First-principles data

Y2IrAs (Amm2) | DFT (r2SCAN) | interband contribution to ε2 at 3 eV: 15 | interband contribution to ε2 at 5 eV: 8.9